Relaxed structures from a DFT study of these cases:
- H2 adsorbed on TiN(111), with a full layer of O in the places of the next N, and H on one O in three, carrying the product of O-H* + Ru(dmbd)(CO)3 → O-Ru(CO)3(dmbd·H)*
- the reaction Ru(CO)3(dmbd·H)* + H2 → RuH(CO)3(dmbd·H)* + H* (with that H on an atom that held the fragment) on TiN(111), with a full layer of O in the places of the next N, and H on one O in three, carrying the product of O-H* + Ru(dmbd)(CO)3 → O-Ru(CO)3(dmbd·H)*
- the reaction Ru(CO)3(dmbd·H)* + H2 → Ru(CO)2(dmbd·H)(H2)* + CO on TiN(111), with a full layer of O in the places of the next N, and H on one O in three, carrying the product of O-H* + Ru(dmbd)(CO)3 → O-Ru(CO)3(dmbd·H)*
- the reaction Ru(CO)3(dmbd·H)* + H2 → RuH(CO)3* + dmbd·H2 on TiN(111), with a full layer of O in the places of the next N, and H on one O in three, carrying the product of O-H* + Ru(dmbd)(CO)3 → O-Ru(CO)3(dmbd·H)*

They can include metastable forms and reference structures, such as a clean host or a free molecule. Learned potentials proposed many of the starting structures, and made any amorphous part.

A slab (C9H14N36O27RuTi48), relaxed in r2SCAN+rVV10 with the first 48 atoms held:
135
Lattice="10.3475 0 0 -5.1737 8.9612 0 0 0 30" pbc="T T F"
O 1.725 0 6
O 6.898 0 6
O -0.862 1.494 6
O 4.311 1.494 6
O 1.725 2.987 6
O 6.898 2.987 6
O -0.862 4.481 6
O 4.311 4.481 6
O -3.449 5.974 6
O 1.725 5.974 6
O -0.862 7.468 6
O 4.312 7.468 6
Ti 3.449 0 6.95
Ti 8.623 0 6.95
Ti 0.862 1.494 6.95
Ti 6.036 1.494 6.95
Ti -1.725 2.987 6.95
Ti 3.449 2.987 6.95
Ti 0.862 4.481 6.95
Ti 6.036 4.481 6.95
Ti -1.725 5.974 6.95
Ti 3.449 5.974 6.95
Ti -4.311 7.468 6.95
Ti 0.862 7.468 6.95
N 0 0 8.169
N 5.174 0 8.169
N 2.587 1.494 8.169
N 7.761 1.494 8.169
N 0 2.987 8.169
N 5.174 2.987 8.169
N -2.587 4.481 8.169
N 2.587 4.481 8.169
N 0 5.974 8.169
N 5.174 5.974 8.169
N -2.587 7.468 8.169
N 2.587 7.468 8.169
Ti 1.725 0 9.389
Ti 6.898 0 9.389
Ti -0.862 1.494 9.389
Ti 4.311 1.494 9.389
Ti 1.725 2.987 9.389
Ti 6.898 2.987 9.389
Ti -0.862 4.481 9.389
Ti 4.311 4.481 9.389
Ti -3.449 5.974 9.389
Ti 1.725 5.974 9.389
Ti -0.862 7.468 9.389
Ti 4.312 7.468 9.389
N 0.86 1.496 10.613
N 6.034 1.494 10.613
N -1.722 2.985 10.614
N 3.455 2.988 10.613
N 0.861 4.48 10.61
N 6.032 4.476 10.613
N -1.727 5.978 10.612
N 3.447 5.978 10.612
N -4.31 7.467 10.611
N 0.866 7.467 10.612
N -1.726 8.956 10.613
N 3.446 8.957 10.611
Ti 2.588 1.494 11.835
Ti 7.759 1.49 11.837
Ti 0.007 2.999 11.839
Ti 5.18 2.98 11.846
Ti 2.588 4.477 11.832
Ti 7.758 4.48 11.837
Ti -0.007 5.974 11.832
Ti 5.169 5.971 11.836
Ti -2.595 7.468 11.844
Ti -0.001 8.955 11.839
Ti 5.17 8.959 11.833
Ti 2.587 7.469 11.85
N 4.316 1.505 13.068
N 9.483 1.491 13.066
N 1.708 2.985 13.061
N 6.88 2.989 13.067
N -0.858 4.463 13.062
N 4.311 4.479 13.071
N -3.441 5.982 13.063
N 1.729 5.98 13.061
N -0.867 7.468 13.071
N 4.299 7.469 13.064
N -3.435 8.948 13.062
N 1.733 8.955 13.065
Ti 0.9 1.422 14.234
Ti 6.069 1.426 14.244
Ti 3.366 2.996 14.24
Ti 8.542 2.979 14.238
Ti 0.9 4.542 14.239
Ti -1.68 5.904 14.241
Ti 5.967 7.462 14.231
Ti 8.631 0.007 14.295
Ti 3.498 0.066 14.255
Ti 6.071 4.553 14.251
Ti 3.464 5.964 14.278
Ti 0.847 7.474 14.264
O 0.01 0.005 15.24
O 2.585 1.493 15.262
O 7.763 1.492 15.257
O 2.578 4.488 15.264
O 7.76 4.476 15.265
O 0.003 5.963 15.258
O 5.172 5.973 15.272
O 0.004 8.956 15.286
O -0.002 2.974 15.375
O 5.162 2.996 15.389
O -2.585 7.462 15.384
O 2.573 7.456 15.429
H -0.025 2.925 16.338
H 5.077 3.046 16.346
H -2.576 7.424 16.347
H 4.87 7.646 16.981
H 7.084 0.169 17.177
H 1.34 0.605 17.438
C 0.355 6.898 17.535
H 6.673 1.732 17.551
H -1.912 3.353 17.572
Ru 2.345 7.261 17.606
C 3.005 5.53 17.725
O -0.733 6.803 17.864
C 4.353 7.916 17.901
C 7.242 0.914 18.002
O 3.474 4.516 17.973
C 9.685 0.427 18.171
C 8.677 1.312 18.204
C 0.783 0.795 18.362
C -1.535 2.79 18.437
H 0.946 1.836 18.639
H -0.513 3.109 18.642
H 4.854 7.363 18.705
H 6.721 0.65 18.925
H 1.233 0.172 19.142
H 8.202 3.107 19.29
C 2.277 7.262 19.455
O 2.287 7.251 20.601

A slab (C9H16N36O27RuTi48), relaxed in r2SCAN+rVV10 with the first 48 atoms held:
137
Lattice="10.3475 0 0 -5.1737 8.9612 0 0 0 30" pbc="T T F"
O 1.725 0 6
O 6.898 0 6
O -0.862 1.494 6
O 4.311 1.494 6
O 1.725 2.987 6
O 6.898 2.987 6
O -0.862 4.481 6
O 4.311 4.481 6
O -3.449 5.974 6
O 1.725 5.974 6
O -0.862 7.468 6
O 4.312 7.468 6
Ti 3.449 0 6.95
Ti 8.623 0 6.95
Ti 0.862 1.494 6.95
Ti 6.036 1.494 6.95
Ti -1.725 2.987 6.95
Ti 3.449 2.987 6.95
Ti 0.862 4.481 6.95
Ti 6.036 4.481 6.95
Ti -1.725 5.974 6.95
Ti 3.449 5.974 6.95
Ti -4.311 7.468 6.95
Ti 0.862 7.468 6.95
N 0 0 8.169
N 5.174 0 8.169
N 2.587 1.494 8.169
N 7.761 1.494 8.169
N 0 2.987 8.169
N 5.174 2.987 8.169
N -2.587 4.481 8.169
N 2.587 4.481 8.169
N 0 5.974 8.169
N 5.174 5.974 8.169
N -2.587 7.468 8.169
N 2.587 7.468 8.169
Ti 1.725 0 9.389
Ti 6.898 0 9.389
Ti -0.862 1.494 9.389
Ti 4.311 1.494 9.389
Ti 1.725 2.987 9.389
Ti 6.898 2.987 9.389
Ti -0.862 4.481 9.389
Ti 4.311 4.481 9.389
Ti -3.449 5.974 9.389
Ti 1.725 5.974 9.389
Ti -0.862 7.468 9.389
Ti 4.312 7.468 9.389
N 0.86 1.496 10.613
N 6.034 1.494 10.613
N -1.722 2.985 10.614
N 3.454 2.988 10.613
N 0.862 4.48 10.61
N 6.032 4.476 10.613
N -1.727 5.978 10.612
N 3.447 5.978 10.611
N -4.31 7.467 10.612
N 0.866 7.467 10.612
N -1.725 8.955 10.613
N 3.446 8.957 10.611
Ti 2.588 1.493 11.835
Ti 7.759 1.49 11.837
Ti 0.007 2.999 11.839
Ti 5.18 2.98 11.846
Ti 2.588 4.477 11.832
Ti 7.758 4.48 11.837
Ti -0.007 5.974 11.831
Ti 5.169 5.971 11.836
Ti -2.594 7.468 11.844
Ti -0.001 8.955 11.839
Ti 5.17 8.959 11.833
Ti 2.587 7.468 11.85
N 4.316 1.505 13.068
N 9.483 1.491 13.065
N 1.708 2.985 13.06
N 6.88 2.989 13.067
N -0.857 4.463 13.062
N 4.311 4.479 13.071
N -3.441 5.982 13.063
N 1.73 5.98 13.061
N -0.867 7.467 13.071
N 4.299 7.469 13.064
N -3.435 8.947 13.062
N 1.733 8.954 13.065
Ti 0.9 1.421 14.233
Ti 6.069 1.426 14.244
Ti 3.366 2.995 14.24
Ti 8.543 2.978 14.238
Ti 0.901 4.541 14.239
Ti -1.68 5.904 14.241
Ti 5.967 7.462 14.231
Ti 8.631 0.007 14.294
Ti 3.498 0.065 14.256
Ti 6.071 4.553 14.251
Ti 3.464 5.964 14.278
Ti 0.848 7.474 14.264
O 0.01 0.005 15.24
O 2.585 1.492 15.261
O 7.762 1.492 15.257
O 2.578 4.487 15.264
O 7.761 4.476 15.265
O 0.004 5.963 15.257
O 5.172 5.973 15.273
O 0.004 8.956 15.286
O -0.002 2.974 15.375
O 5.162 2.996 15.388
O -2.585 7.462 15.384
O 2.574 7.456 15.429
H -0.025 2.924 16.337
H 5.077 3.048 16.346
H -2.576 7.424 16.347
H 4.879 7.641 16.984
H 7.081 0.16 17.176
H 1.339 0.634 17.427
C 0.361 6.889 17.537
H 6.664 1.72 17.556
H -1.92 3.349 17.559
Ru 2.35 7.256 17.606
C 3.017 5.527 17.719
O -0.727 6.792 17.868
C 4.357 7.916 17.901
C 7.242 0.905 18.001
O 3.49 4.514 17.965
C 9.687 0.428 18.161
C 8.676 1.311 18.192
C 0.784 0.801 18.356
C -1.54 2.789 18.423
H -0.52 3.111 18.629
H 0.94 1.837 18.657
H 4.856 7.369 18.71
H 6.732 0.638 18.929
H 1.238 0.165 19.122
H 8.196 3.103 19.277
C 2.28 7.246 19.457
O 2.284 7.225 20.602
H 9.288 1.021 20.912
H 9.289 1.139 21.647

A slab (C9H16N36O27RuTi48), relaxed in r2SCAN+rVV10 with the first 48 atoms held:
137
Lattice="10.3475 0 0 -5.1737 8.9612 0 0 0 30" pbc="T T F"
O 1.725 0 6
O 6.898 0 6
O -0.862 1.494 6
O 4.311 1.494 6
O 1.725 2.987 6
O 6.898 2.987 6
O -0.862 4.481 6
O 4.311 4.481 6
O -3.449 5.974 6
O 1.725 5.974 6
O -0.862 7.468 6
O 4.312 7.468 6
Ti 3.449 0 6.95
Ti 8.623 0 6.95
Ti 0.862 1.494 6.95
Ti 6.036 1.494 6.95
Ti -1.725 2.987 6.95
Ti 3.449 2.987 6.95
Ti 0.862 4.481 6.95
Ti 6.036 4.481 6.95
Ti -1.725 5.974 6.95
Ti 3.449 5.974 6.95
Ti -4.311 7.468 6.95
Ti 0.862 7.468 6.95
N 0 0 8.169
N 5.174 0 8.169
N 2.587 1.494 8.169
N 7.761 1.494 8.169
N 0 2.987 8.169
N 5.174 2.987 8.169
N -2.587 4.481 8.169
N 2.587 4.481 8.169
N 0 5.974 8.169
N 5.174 5.974 8.169
N -2.587 7.468 8.169
N 2.587 7.468 8.169
Ti 1.725 0 9.389
Ti 6.898 0 9.389
Ti -0.862 1.494 9.389
Ti 4.311 1.494 9.389
Ti 1.725 2.987 9.389
Ti 6.898 2.987 9.389
Ti -0.862 4.481 9.389
Ti 4.311 4.481 9.389
Ti -3.449 5.974 9.389
Ti 1.725 5.974 9.389
Ti -0.862 7.468 9.389
Ti 4.312 7.468 9.389
N 0.861 1.499 10.611
N 6.037 1.491 10.611
N -1.719 2.988 10.611
N 3.454 2.986 10.611
N 0.864 4.483 10.612
N 6.034 4.475 10.61
N -1.728 5.978 10.611
N 3.448 5.975 10.612
N 0.864 7.467 10.612
N 6.034 7.467 10.611
N -1.729 8.958 10.611
N 3.448 8.958 10.61
Ti 0.003 0.007 11.823
Ti 5.164 0 11.826
Ti 2.587 1.495 11.84
Ti 7.764 1.497 11.821
Ti 0.008 2.998 11.835
Ti 5.18 2.974 11.834
Ti -2.586 4.481 11.837
Ti 2.591 4.472 11.828
Ti -0.01 5.973 11.826
Ti 5.179 5.967 11.825
Ti -2.599 7.469 11.838
Ti 2.587 7.467 11.842
N 4.317 1.508 13.063
N 9.481 1.485 13.065
N 1.709 2.986 13.065
N 6.881 2.984 13.056
N -0.857 4.469 13.063
N 4.306 4.485 13.069
N -3.441 5.986 13.06
N 1.729 5.979 13.063
N -0.857 7.466 13.069
N 4.303 7.466 13.062
N -3.441 8.949 13.06
N 1.729 8.953 13.061
Ti 3.483 0.057 14.246
Ti 0.898 1.43 14.242
Ti 6.067 1.436 14.246
Ti 8.551 2.98 14.237
Ti 6.065 4.541 14.239
Ti 5.977 7.465 14.247
Ti 8.626 0.007 14.329
Ti 3.377 2.984 14.254
Ti 0.894 4.537 14.251
Ti -1.695 5.92 14.252
Ti 3.453 5.965 14.333
Ti 0.851 7.467 14.322
O 10.341 0.006 15.248
O 7.753 4.459 15.224
O 2.588 7.467 15.244
O 2.584 1.491 15.251
O 7.766 1.49 15.25
O 2.591 4.482 15.254
O 0 5.978 15.252
O 5.172 5.965 15.252
O -0.002 8.955 15.254
O -0.006 2.98 15.369
O 5.176 2.988 15.369
O -2.588 7.486 15.367
H -0.049 2.92 16.34
H 5.211 3.038 16.343
H -2.562 7.547 16.361
H -1.334 5.37 17.292
H -3.08 5.568 17.276
H 5.383 8.182 17.514
H -0.17 8.091 17.623
C -2.187 5.709 17.877
H 1.796 1.12 18
O 5.472 3.432 18.127
O -0.431 2.649 18.157
H 5.721 6.576 18.188
C -1.987 7.115 18.275
C 5.892 7.642 18.319
C -3.005 8.016 18.392
H 3.45 0.807 18.528
C -0.547 7.526 18.482
H 0.087 6.644 18.579
C 2.412 0.508 18.664
C -1.117 3.316 18.813
C 6.347 3.832 18.783
H 5.397 7.946 19.248
H -0.411 8.148 19.367
Ru -2.428 4.367 19.632
H 2.11 0.768 19.686
H -1.086 5.389 20.406
H -1.77 5.754 20.693
C 7.525 3.345 21.226
O 7.261 2.695 22.131

A slab (C9H16N36O27RuTi48, net moment 0.8 μB), relaxed in r2SCAN+rVV10 with the first 48 atoms held:
137
Lattice="10.3475 0 0 -5.1737 8.9612 0 0 0 30" pbc="T T F"
O 1.725 0 6
O 6.898 0 6
O -0.862 1.494 6
O 4.311 1.494 6
O 1.725 2.987 6
O 6.898 2.987 6
O -0.862 4.481 6
O 4.311 4.481 6
O -3.449 5.974 6
O 1.725 5.974 6
O -0.862 7.468 6
O 4.312 7.468 6
Ti 3.449 0 6.95
Ti 8.623 0 6.95
Ti 0.862 1.494 6.95
Ti 6.036 1.494 6.95
Ti -1.725 2.987 6.95
Ti 3.449 2.987 6.95
Ti 0.862 4.481 6.95
Ti 6.036 4.481 6.95
Ti -1.725 5.974 6.95
Ti 3.449 5.974 6.95
Ti -4.311 7.468 6.95
Ti 0.862 7.468 6.95
N 0 0 8.169
N 5.174 0 8.169
N 2.587 1.494 8.169
N 7.761 1.494 8.169
N 0 2.987 8.169
N 5.174 2.987 8.169
N -2.587 4.481 8.169
N 2.587 4.481 8.169
N 0 5.974 8.169
N 5.174 5.974 8.169
N -2.587 7.468 8.169
N 2.587 7.468 8.169
Ti 1.725 0 9.389
Ti 6.898 0 9.389
Ti -0.862 1.494 9.389
Ti 4.311 1.494 9.389
Ti 1.725 2.987 9.389
Ti 6.898 2.987 9.389
Ti -0.862 4.481 9.389
Ti 4.311 4.481 9.389
Ti -3.449 5.974 9.389
Ti 1.725 5.974 9.389
Ti -0.862 7.468 9.389
Ti 4.312 7.468 9.389
N 0.861 1.499 10.611
N 6.037 1.491 10.611
N -1.719 2.988 10.611
N 3.454 2.986 10.611
N 0.864 4.483 10.612
N 6.034 4.475 10.611
N -1.728 5.978 10.611
N 3.448 5.975 10.612
N 0.864 7.467 10.612
N 6.034 7.467 10.611
N -1.729 8.957 10.611
N 3.448 8.958 10.61
Ti 0.003 0.007 11.824
Ti 5.164 0 11.826
Ti 2.587 1.495 11.839
Ti 7.763 1.497 11.822
Ti 0.008 2.999 11.836
Ti 5.18 2.975 11.836
Ti -2.586 4.481 11.838
Ti 2.591 4.472 11.828
Ti -0.01 5.973 11.827
Ti 5.179 5.967 11.826
Ti -2.6 7.468 11.839
Ti 2.587 7.467 11.843
N 4.317 1.508 13.063
N 9.481 1.485 13.066
N 1.708 2.986 13.064
N 6.881 2.985 13.058
N -0.856 4.468 13.064
N 4.306 4.485 13.07
N -3.441 5.986 13.061
N 1.728 5.979 13.064
N -0.856 7.466 13.069
N 4.303 7.466 13.063
N -3.441 8.948 13.059
N 1.728 8.953 13.061
Ti 3.484 0.059 14.243
Ti 0.898 1.428 14.24
Ti 6.069 1.433 14.245
Ti 8.549 2.98 14.237
Ti 6.066 4.543 14.239
Ti -1.693 5.918 14.248
Ti 5.974 7.465 14.246
Ti 8.626 0.006 14.327
Ti 3.375 2.985 14.251
Ti 0.895 4.539 14.25
Ti 3.453 5.965 14.331
Ti 0.851 7.467 14.322
O 7.754 4.462 15.232
O 2.587 7.467 15.246
O 10.342 0.006 15.252
O 2.584 1.491 15.253
O 7.766 1.49 15.254
O 2.591 4.481 15.257
O -0.001 5.978 15.256
O 5.173 5.966 15.257
O -0.003 8.956 15.256
O -0.004 2.979 15.371
O 5.174 2.987 15.372
O -2.588 7.485 15.364
H -0.04 2.916 16.339
H 5.199 3.024 16.342
H -2.558 7.547 16.352
H -1.297 5.409 17.324
H -3.044 5.58 17.292
H 5.374 8.236 17.545
H -0.194 8.184 17.645
H 1.863 1.13 17.912
C -2.159 5.743 17.899
H 5.729 6.592 18.095
O -0.461 2.621 18.216
O 5.54 3.422 18.205
C -1.983 7.155 18.294
C 5.887 7.647 18.311
C -3.016 8.037 18.41
C -0.548 7.59 18.493
H 0.107 6.719 18.557
C 2.371 0.535 18.677
H 3.419 0.828 18.685
C 6.409 3.858 18.837
C -1.12 3.32 18.86
H 5.386 7.873 19.259
H -0.41 8.19 19.394
H 1.922 0.822 19.635
Ru -2.375 4.448 19.677
H -0.933 5.415 20.347
H -1.571 5.806 20.683
C 7.603 3.481 21.32
O 7.357 2.857 22.247

A slab (C9H14N36O27RuTi48), relaxed in r2SCAN+rVV10 with the first 48 atoms held:
135
Lattice="10.3475 0 0 -5.1737 8.9612 0 0 0 30" pbc="T T F"
O 1.725 0 6
O 6.898 0 6
O -0.862 1.494 6
O 4.311 1.494 6
O 1.725 2.987 6
O 6.898 2.987 6
O -0.862 4.481 6
O 4.311 4.481 6
O -3.449 5.974 6
O 1.725 5.974 6
O -0.862 7.468 6
O 4.312 7.468 6
Ti 3.449 0 6.95
Ti 8.623 0 6.95
Ti 0.862 1.494 6.95
Ti 6.036 1.494 6.95
Ti -1.725 2.987 6.95
Ti 3.449 2.987 6.95
Ti 0.862 4.481 6.95
Ti 6.036 4.481 6.95
Ti -1.725 5.974 6.95
Ti 3.449 5.974 6.95
Ti -4.311 7.468 6.95
Ti 0.862 7.468 6.95
N 0 0 8.169
N 5.174 0 8.169
N 2.587 1.494 8.169
N 7.761 1.494 8.169
N 0 2.987 8.169
N 5.174 2.987 8.169
N -2.587 4.481 8.169
N 2.587 4.481 8.169
N 0 5.974 8.169
N 5.174 5.974 8.169
N -2.587 7.468 8.169
N 2.587 7.468 8.169
Ti 1.725 0 9.389
Ti 6.898 0 9.389
Ti -0.862 1.494 9.389
Ti 4.311 1.494 9.389
Ti 1.725 2.987 9.389
Ti 6.898 2.987 9.389
Ti -0.862 4.481 9.389
Ti 4.311 4.481 9.389
Ti -3.449 5.974 9.389
Ti 1.725 5.974 9.389
Ti -0.862 7.468 9.389
Ti 4.312 7.468 9.389
N 0.86 1.5 10.612
N 6.037 1.491 10.611
N -1.719 2.988 10.611
N 3.454 2.986 10.611
N 0.864 4.483 10.612
N 6.035 4.474 10.61
N -1.728 5.978 10.611
N 3.448 5.975 10.612
N 0.865 7.467 10.611
N 6.033 7.467 10.611
N -1.729 8.957 10.61
N 3.447 8.959 10.611
Ti 0.003 0.006 11.824
Ti 2.585 1.493 11.837
Ti 7.764 1.5 11.825
Ti 0.007 3.001 11.84
Ti 5.18 2.976 11.838
Ti -2.586 4.479 11.838
Ti 2.592 4.472 11.827
Ti -0.01 5.973 11.826
Ti 5.178 5.965 11.825
Ti -2.601 7.469 11.836
Ti 2.588 7.467 11.845
Ti -0.009 8.959 11.824
N 4.317 1.508 13.059
N 9.481 1.486 13.07
N 1.708 2.986 13.064
N 6.884 2.987 13.061
N -0.855 4.465 13.063
N 4.307 4.486 13.07
N -3.442 5.985 13.06
N 1.727 5.979 13.064
N -0.855 7.468 13.067
N 4.301 7.467 13.061
N -3.44 8.949 13.06
N 1.729 8.952 13.061
Ti 3.489 0.067 14.244
Ti 0.897 1.428 14.245
Ti 6.07 1.435 14.24
Ti 3.374 2.989 14.248
Ti 8.549 2.986 14.247
Ti 6.069 4.541 14.244
Ti -1.687 5.911 14.234
Ti 5.965 7.469 14.238
Ti 8.626 0.008 14.333
Ti 0.894 4.539 14.252
Ti 3.455 5.964 14.328
Ti 0.852 7.468 14.328
O 2.587 1.492 15.249
O 7.758 4.479 15.25
O 2.587 7.466 15.245
O 10.342 0.001 15.253
O 7.764 1.492 15.255
O 2.592 4.482 15.256
O -0.006 5.98 15.258
O 5.177 5.969 15.262
O -0.004 8.955 15.253
O -0.001 2.981 15.368
O 5.169 2.981 15.358
O -2.587 7.482 15.354
H -0.026 2.937 16.34
H 5.182 2.934 16.332
H -2.581 7.439 16.324
H -3.177 5.869 17.27
H -1.399 6.213 17.589
H 5.297 6.018 17.952
C -2.397 6.069 17.993
O 5.485 2.794 18.112
O -0.361 2.815 18.174
C 6.318 3.445 18.593
C -1.199 3.399 18.722
C 5.127 6.249 19.002
H 4.664 7.243 19.046
C -2.7 6.593 19.281
Ru 7.69 4.386 19.419
H 4.396 5.539 19.392
H -0.643 7.122 19.621
C 6.382 6.262 19.85
C -1.628 7.326 20.04
H -1.808 8.405 19.956
H -1.611 7.085 21.101
C 7.553 3.601 21.162
C 6.085 6.633 21.281
H 5.768 7.682 21.343
H 5.26 6.029 21.661
H -3.415 6.497 21.949
O 7.428 3.111 22.193

A slab (C9H14N36O27RuTi48, net moment 0.9 μB), relaxed in r2SCAN+rVV10 with the first 48 atoms held:
135
Lattice="10.3475 0 0 -5.1737 8.9612 0 0 0 30" pbc="T T F"
O 1.725 0 6
O 6.898 0 6
O -0.862 1.494 6
O 4.311 1.494 6
O 1.725 2.987 6
O 6.898 2.987 6
O -0.862 4.481 6
O 4.311 4.481 6
O -3.449 5.974 6
O 1.725 5.974 6
O -0.862 7.468 6
O 4.312 7.468 6
Ti 3.449 0 6.95
Ti 8.623 0 6.95
Ti 0.862 1.494 6.95
Ti 6.036 1.494 6.95
Ti -1.725 2.987 6.95
Ti 3.449 2.987 6.95
Ti 0.862 4.481 6.95
Ti 6.036 4.481 6.95
Ti -1.725 5.974 6.95
Ti 3.449 5.974 6.95
Ti -4.311 7.468 6.95
Ti 0.862 7.468 6.95
N 0 0 8.169
N 5.174 0 8.169
N 2.587 1.494 8.169
N 7.761 1.494 8.169
N 0 2.987 8.169
N 5.174 2.987 8.169
N -2.587 4.481 8.169
N 2.587 4.481 8.169
N 0 5.974 8.169
N 5.174 5.974 8.169
N -2.587 7.468 8.169
N 2.587 7.468 8.169
Ti 1.725 0 9.389
Ti 6.898 0 9.389
Ti -0.862 1.494 9.389
Ti 4.311 1.494 9.389
Ti 1.725 2.987 9.389
Ti 6.898 2.987 9.389
Ti -0.862 4.481 9.389
Ti 4.311 4.481 9.389
Ti -3.449 5.974 9.389
Ti 1.725 5.974 9.389
Ti -0.862 7.468 9.389
Ti 4.312 7.468 9.389
N 0.86 1.499 10.612
N 6.037 1.491 10.611
N -1.719 2.988 10.611
N 3.454 2.986 10.611
N 0.864 4.482 10.612
N 6.035 4.474 10.611
N -1.728 5.978 10.612
N 3.448 5.975 10.612
N 0.865 7.466 10.611
N 6.033 7.468 10.611
N -1.729 8.957 10.61
N 3.447 8.959 10.611
Ti 0.003 0.006 11.825
Ti 2.585 1.494 11.837
Ti 7.764 1.5 11.826
Ti 0.007 3.001 11.841
Ti 5.181 2.976 11.839
Ti -2.586 4.479 11.839
Ti 2.592 4.472 11.828
Ti -0.009 5.973 11.827
Ti 5.179 5.965 11.826
Ti -2.601 7.469 11.837
Ti 2.588 7.467 11.846
Ti -0.009 8.959 11.824
N 4.317 1.508 13.06
N 9.48 1.486 13.07
N 1.708 2.986 13.064
N 6.884 2.987 13.061
N -0.855 4.464 13.064
N 4.307 4.486 13.071
N -3.442 5.985 13.06
N 1.727 5.979 13.064
N -0.855 7.468 13.067
N 4.301 7.467 13.062
N -3.441 8.949 13.06
N 1.729 8.952 13.061
Ti 3.49 0.068 14.241
Ti 0.897 1.427 14.243
Ti 6.071 1.433 14.239
Ti 3.372 2.989 14.247
Ti 8.547 2.985 14.247
Ti 6.069 4.543 14.242
Ti -1.686 5.91 14.232
Ti 5.962 7.468 14.238
Ti 8.626 0.007 14.332
Ti 0.895 4.541 14.251
Ti 3.454 5.964 14.326
Ti 0.853 7.468 14.327
O 2.586 7.466 15.247
O 10.343 0.001 15.256
O 2.587 1.491 15.252
O 7.764 1.492 15.259
O 2.592 4.481 15.259
O 7.757 4.479 15.254
O -0.006 5.979 15.261
O 5.177 5.969 15.265
O -0.004 8.955 15.256
O 0 2.98 15.372
O 5.169 2.981 15.361
O -2.588 7.483 15.354
H -0.007 2.935 16.341
H 5.182 2.936 16.331
H -2.575 7.456 16.323
H -3.053 5.796 17.243
H -1.298 6.204 17.582
H 5.391 5.963 17.884
C -2.299 6.053 17.974
O 5.577 2.8 18.155
O -0.302 2.782 18.26
C 6.408 3.453 18.626
C -1.132 3.387 18.789
C 5.197 6.23 18.921
H 4.715 7.216 18.916
C -2.643 6.628 19.227
H 4.472 5.524 19.327
Ru 7.775 4.422 19.464
H -0.604 7.223 19.563
C 6.435 6.309 19.79
H -1.812 8.466 19.901
C -1.593 7.395 19.985
H -1.566 7.156 21.046
C 7.562 3.658 21.208
C 6.108 6.746 21.196
H 5.778 7.792 21.199
H 5.283 6.151 21.59
H -3.403 6.654 21.885
O 7.407 3.192 22.245

A slab (C3H4N36O27RuTi48, net moment 0.9 μB), relaxed in r2SCAN+rVV10 with the first 48 atoms held:
119
Lattice="10.3475 0 0 -5.1737 8.9612 0 0 0 30" pbc="T T F"
O 1.725 0 6
O 6.898 0 6
O -0.862 1.494 6
O 4.311 1.494 6
O 1.725 2.987 6
O 6.898 2.987 6
O -0.862 4.481 6
O 4.311 4.481 6
O -3.449 5.974 6
O 1.725 5.974 6
O -0.862 7.468 6
O 4.312 7.468 6
Ti 3.449 0 6.95
Ti 8.623 0 6.95
Ti 0.862 1.494 6.95
Ti 6.036 1.494 6.95
Ti -1.725 2.987 6.95
Ti 3.449 2.987 6.95
Ti 0.862 4.481 6.95
Ti 6.036 4.481 6.95
Ti -1.725 5.974 6.95
Ti 3.449 5.974 6.95
Ti -4.311 7.468 6.95
Ti 0.862 7.468 6.95
N 0 0 8.169
N 5.174 0 8.169
N 2.587 1.494 8.169
N 7.761 1.494 8.169
N 0 2.987 8.169
N 5.174 2.987 8.169
N -2.587 4.481 8.169
N 2.587 4.481 8.169
N 0 5.974 8.169
N 5.174 5.974 8.169
N -2.587 7.468 8.169
N 2.587 7.468 8.169
Ti 1.725 0 9.389
Ti 6.898 0 9.389
Ti -0.862 1.494 9.389
Ti 4.311 1.494 9.389
Ti 1.725 2.987 9.389
Ti 6.898 2.987 9.389
Ti -0.862 4.481 9.389
Ti 4.311 4.481 9.389
Ti -3.449 5.974 9.389
Ti 1.725 5.974 9.389
Ti -0.862 7.468 9.389
Ti 4.312 7.468 9.389
N 8.622 0 10.611
N 0.86 1.5 10.611
N 6.035 1.489 10.61
N -1.719 2.989 10.611
N 3.455 2.985 10.611
N 0.865 4.483 10.61
N 6.034 4.474 10.611
N -1.729 5.978 10.612
N 3.451 5.976 10.613
N 0.864 7.466 10.612
N 6.032 7.469 10.613
N -1.73 8.956 10.611
Ti 0.003 0.008 11.828
Ti 2.585 1.492 11.841
Ti 7.76 1.507 11.826
Ti 0.006 3.001 11.838
Ti 5.184 2.975 11.84
Ti 2.592 4.472 11.825
Ti 7.757 4.482 11.838
Ti -0.013 5.973 11.825
Ti 5.185 5.964 11.83
Ti -2.6 7.465 11.841
Ti 2.588 7.467 11.84
Ti -0.011 8.959 11.826
N 4.319 1.507 13.062
N 9.485 1.479 13.066
N 1.706 2.983 13.065
N 6.879 2.986 13.059
N -0.855 4.47 13.056
N 4.305 4.487 13.067
N -3.44 5.986 13.064
N 1.728 5.98 13.062
N -0.854 7.467 13.07
N 4.303 7.466 13.063
N -3.443 8.951 13.068
N 1.73 8.951 13.062
Ti 3.488 0.065 14.244
Ti 6.071 1.429 14.242
Ti 3.373 2.987 14.242
Ti 8.566 2.971 14.207
Ti 0.897 4.534 14.247
Ti 6.066 4.533 14.225
Ti -1.685 5.921 14.227
Ti 5.966 7.467 14.242
Ti 8.624 0.01 14.339
Ti 0.898 1.433 14.269
Ti 3.459 5.964 14.332
Ti 0.849 7.46 14.334
O 7.762 1.494 15.249
O 2.594 4.483 15.249
O 5.176 5.964 15.248
O 2.587 7.465 15.239
O 10.34 0.001 15.255
O 2.589 1.491 15.253
O -0.011 2.995 15.343
O 7.767 4.464 15.329
O -0.001 5.971 15.255
O -0.002 8.952 15.252
O 5.17 2.985 15.374
O -2.582 7.471 15.377
H 5.168 2.987 16.34
H -0.252 3.158 16.299
H -2.543 7.454 16.343
H -0.965 3.631 17.43
Ru -2.387 4.51 17.506
C 6.469 5.729 17.827
C 7.08 2.913 18.002
O 5.651 6.433 18.204
O 6.554 1.999 18.456
C -1.707 4.867 19.202
O -1.289 5.034 20.255
